Task: estimate the r2SCAN meta-GGA result for cubic Sr2FeVO6 [Fm-3m, no. 225].
Answer: volume 12 Å³ per atom

Q: What does r²SCANh give for SrAlSiH [P3m1]?
A: The volume is 19 Å³ per atom.

Q: What does DFT (PBE) give for cubic Sc3BSb [Pm-3m, no. 221]?
A: The volume is 20 Å³ per atom.

Q: What does r²SCAN+rVV10 give for monoclinic Na5OsO6 [C2/m, no. 12]?
A: The volume is 12 Å³ per atom.